First-principles data

Calculations on TiIr4 (I4/m) with PET-OMat-S (machine-learned potential) yield an ω_max(Γ) of the simulation cell of 248.8 1/cm.
Calculations on cubic BiF6KNaRb (F-43m, cubic) with TM yield an effective mass of electrons of 1.24 m_0.
Calculations on TiNbGeC (P-6m2) with LDA yield a formation energy per atom of -0.75 eV per atom.
With PET-MAD-S 1.6 (machine-learned potential), we obtain for monoclinic AsAu2Cs3NaP (Pm, monoclinic) (remark: without LO-TO splitting) a highest phonon wavenumber at q = 0 (without LO–TO splitting) of 284 1/cm.
Calculations on Pt5IrSi3 (Amm2) with HSE06 (remark: doubtful: it includes the strain energy of another functional's geometry) yield a formation energy per atom of -0.75 eV per atom.
Calculations on B19 PtTi with rMS-RPBEl yield a formation energy per atom of -1.01 eV per atom.
With r²SCAN, we obtain for RbGaPH (P63mc) (on the lattice of RbAlPH) a nearest-neighbor distance averaged over all atoms of 2.098 Å and a first-shell ⟨d⟩ at the Ga site of 1.635 Å.
Calculations on trigonal Al2GaN4Sc (P3m1, trigonal) (under an applied pressure of 1.5 GPa) with r²SCAN (remark: without LO-TO splitting) yield a highest phonon wavenumber at q = 0 (without LO–TO splitting) of 794 1/cm.
With HISS, we obtain for tetragonal Cu2MoNi (P4mm, tetragonal) (remark: without LO-TO splitting) a highest phonon wavenumber at q = 0 (without LO–TO splitting) of 272 1/cm.
With PBEsol+DMFT, we obtain for tetragonal CuO2Sr (biaxial ε∥ = -1.6%, (001) plane) a largest persistent d-electron local moment in the paramagnet of 0.168 μ_B, a largest unscreened (instantaneous) d-shell local moment of 0.759 μ_B and a quasiparticle mass renormalization of 1.644.
With r²SCAN, we obtain for PtS (P42/mmc) (-2.4% biaxial strain in the (110) plane, other dimensions held) a calculated band gap of 1.00 eV. Experiment gives unstrained PtS (P42/mmc) a band gap of 0.64 eV (thermal gap).
Calculations on orthorhombic CdMg2S2Se (Imm2, orthorhombic) with vdW-DF3-opt2 yield a mean atomic volume of 24.7 Å^3/atom.
Calculations on monoclinic Be2CdSe4Zn (Pc, monoclinic) with r²SCAN yield a mean interatomic distance between zinc and its 4 nearest neighbouring atoms of 2.465 Å and a mean interatomic distance between cadmium and its 4 nearest neighbouring atoms of 2.630 Å.
Calculations on monoclinic As2Ba (P21/m, monoclinic) with r²SCAN yield a calculated band gap of 0.00 eV.
With r²SCAN, we obtain for Ba2RuN2 (I4/mmm) a unit-cell parameter a of 4.165 Å, a cell parameter along the c axis of 13.07 Å, a ρ_calc of 5.914 g/cm3 and a nearest-neighbor distance averaged over all atoms of 2.251 Å.
With SOGGA11, we obtain for tetragonal AgCuV2 (P4mm, tetragonal) a mean atomic volume of 15.0 Å^3/atom.
Calculations on PbSn3Se4 (Cmmm) with GGA-PBEsol yield a formation energy per atom of -0.48 eV per atom.
Calculations on orthorhombic Al4AsSb3 (Pmm2, orthorhombic) with LDA yield a formation energy per atom of -0.22 eV per atom.
Calculations on orthorhombic B4Ga2N3P3 (C222, orthorhombic) with GGA-PBEsol yield a mean atomic volume of 10.4 Å^3/atom.
Calculations on orthorhombic As2O3Zr3 (Cmcm, orthorhombic) with GGA-PBEsol yield a lowest q = 0 optical phonon frequency ν_opt (minus sign if imaginary) of -244.5 1/cm.
Calculations on orthorhombic Br4ClILa2 (Amm2, orthorhombic) (under an applied pressure of 4 GPa) with GGA-PBEsol (remark: without LO-TO splitting) yield a highest phonon wavenumber at q = 0 (without LO–TO splitting) of 202 1/cm.
With HSE06+BSE, we obtain for cubic Hf3O8Sn (P-43m, cubic) an index of refraction at 589 nm (excitons included) of 2.275.
Calculations on Mo3Cu2 (I4/mmm) with r²SCAN yield a mean atomic volume of 14.1 Å^3/atom.
With PBEsol+DMFT, we obtain for hexagonal NNi3 (P6322, hexagonal) a largest persistent d-electron local moment in the paramagnet of 0.100 μ_B, a largest unscreened (instantaneous) d-shell local moment of 1.073 μ_B and a quasiparticle mass renormalization of 1.544.
With GGA-PBEsol, we obtain for orthorhombic Ca3F2Si (Cmcm, orthorhombic) an orientationally averaged effective hole mass (harmonic average) of 0.453 m_0, a G_Hill of 26.67 GPa, a VRH-averaged elastic modulus E of 67.17 GPa, a Poisson's ratio (Hill) of 0.259 and a longitudinal wave velocity of the polycrystalline aggregate of 5.771 km s⁻¹.
Calculations on monoclinic GaLa (P21/m, monoclinic) with GGA-PBEsol yield an average DOS within approximately ±0.4 eV of the Fermi level of 1.070 states/eV per atom.
With GAM, we obtain for trigonal Ge2Ru3 (P-3m1, trigonal) a mean atomic volume of 15.1 Å^3/atom.
Calculations on rhombohedral BaCN2 (R-3m, rhombohedral) (biaxial ε∥ = -1%, (0001) plane) with GGA-PBEsol yield a mean atomic volume of 19.8 Å^3/atom.
With MACE-MPA-0 (machine-learned potential), we obtain for triclinic GeMg2O10Si3 (P-1, triclinic) a lowest q = 0 optical phonon frequency ν_opt (minus sign if imaginary) of 155.9 1/cm.
Calculations on spinel GeNi2O4 (+2% biaxial strain in (001), no Poisson relaxation) with optB86b-vdW yield a highest spin magnetic moment among all atomic sites of 1.556 μ_B. In experiments on unstrained GeNi2O4 (spinel, Fd-3m), the ordered moment is 2.2 μB (for Ni, neutron diffraction).
With HSE06, we obtain for tetragonal AuPt5 (P4/mmm, tetragonal) (under an applied pressure of 5 GPa) a lowest q = 0 optical phonon frequency ν_opt (minus sign if imaginary) of 55.89 1/cm.
Calculations on tetragonal BaGaGeZn2 (I4mm, tetragonal) with r²SCAN yield a lowest q = 0 optical phonon frequency ν_opt (minus sign if imaginary) of 64.31 1/cm.